DFT results

| formula | symmetry | system | functional | result |
|---|---|---|---|---|
| HfPtAgCu | I-4m2 | on the lattice of HfPtPdCu | DFT (PBEsol) | resistivity times mean free path, ρλ (in the basal plane) 16.53 10⁻¹⁶ Ω m²; resistivity times mean free path, ρλ (along c) 37.05 10⁻¹⁶ Ω m² |
| TiIr | P4/mmm | - | r2SCAN meta-GGA | resistivity times mean free path, ρλ (in the basal plane) 7.804 10⁻¹⁶ Ω m²; resistivity times mean free path, ρλ (along c) 5.289 10⁻¹⁶ Ω m² |
| CuPtBa | P-6m2, no. 187 | - | DFT (PBEsol) | resistivity times mean free path, ρλ (in the basal plane) 14.52 10⁻¹⁶ Ω m²; resistivity times mean free path, ρλ (along c) 50.24 10⁻¹⁶ Ω m² |
| SnAu$_{2}$Sr | R-3m, no. 166 | - | DFT (PBEsol) | resistivity times mean free path, ρλ (in the basal plane) 10.79 10⁻¹⁶ Ω m²; Poisson's ratio (Hill average) 0.325; longitudinal speed of sound in a polycrystal 2.799 km/s; transverse speed of sound in a polycrystal 1.426 km/s; elastic Debye temperature 163.2 K |
| ZnHf$_{5}$ | P-62m, no. 189 | - | DFT (PBEsol) | resistivity times mean free path, ρλ (in the basal plane) 48.71 10⁻¹⁶ Ω m²; resistivity times mean free path, ρλ (along c) 30.54 10⁻¹⁶ Ω m²; Poisson's ratio (Hill average) 0.284; longitudinal speed of sound in a polycrystal 3.758 km/s; transverse speed of sound in a polycrystal 2.065 km/s; elastic Debye temperature 251.3 K |
| Al$_{3}$Ba$_{2}$Si | P-6m2, no. 187 | - | DFT (PBEsol) | resistivity times mean free path, ρλ (in the basal plane) 16.02 10⁻¹⁶ Ω m²; resistivity times mean free path, ρλ (along c) 135.1 10⁻¹⁶ Ω m²; Poisson's ratio (Hill average) 0.234; longitudinal speed of sound in a polycrystal 4.728 km/s; transverse speed of sound in a polycrystal 2.787 km/s; elastic Debye temperature 300.8 K |
| LuGeTe | P4/nmm, no. 129 | - | DFT (PBEsol) | resistivity times mean free path, ρλ (in the basal plane) 10.80 10⁻¹⁶ Ω m²; resistivity times mean free path, ρλ (along c) 22.88 10⁻¹⁶ Ω m²; Poisson's ratio (Hill average) 0.241; longitudinal speed of sound in a polycrystal 3.743 km/s; transverse speed of sound in a polycrystal 2.188 km/s; elastic Debye temperature 254.2 K |
| AuNbTi | P4/nmm, no. 129 | - | DFT (PBEsol) | resistivity times mean free path, ρλ (in the basal plane) 7.394 10⁻¹⁶ Ω m²; resistivity times mean free path, ρλ (along c) 16.28 10⁻¹⁶ Ω m²; Poisson's ratio (Hill average) 0.348; longitudinal speed of sound in a polycrystal 4.663 km/s; transverse speed of sound in a polycrystal 2.254 km/s; elastic Debye temperature 294.7 K |
| RhMo$_{2}$Ti$_{3}$ | P4/mmm, no. 123 | - | DFT (PBEsol) | resistivity times mean free path, ρλ (in the basal plane) 6.023 10⁻¹⁶ Ω m²; resistivity times mean free path, ρλ (along c) 13.51 10⁻¹⁶ Ω m²; Poisson's ratio (Hill average) 0.384; longitudinal speed of sound in a polycrystal 5.686 km/s; transverse speed of sound in a polycrystal 2.466 km/s; elastic Debye temperature 336.6 K |
| Pt$_{2}$Ru | P-3m1, no. 164 | - | BEEF-vdW | resistivity times mean free path, ρλ (in the basal plane) 4.638 10⁻¹⁶ Ω m²; resistivity times mean free path, ρλ (along c) 6.556 10⁻¹⁶ Ω m² |
| Zn$_{2}$TaHf | P4/mmm, no. 123 | - | r2SCAN meta-GGA | resistivity times mean free path, ρλ (in the basal plane) 9.060 10⁻¹⁶ Ω m²; resistivity times mean free path, ρλ (along c) 23.62 10⁻¹⁶ Ω m² |
| TiNiSb | P63mc | - | DFT (PBEsol) | resistivity times mean free path, ρλ (in the basal plane) 66.69 10⁻¹⁶ Ω m²; resistivity times mean free path, ρλ (along c) 10.10 10⁻¹⁶ Ω m²; Poisson's ratio (Hill average) 0.296; longitudinal speed of sound in a polycrystal 5.015 km/s; transverse speed of sound in a polycrystal 2.702 km/s; elastic Debye temperature 355.8 K |